First-principles data

SnGe4Se2Te3 (space group Cm), (010) surface, 8.2 Å film
functional: DFT-PBEsol
average distance from each atom to its closest neighbor: 2.699 angstrom
geometric slab thickness excluding atomic radii: 6.723 angstrom
shortest interatomic distance: 2.565 angstrom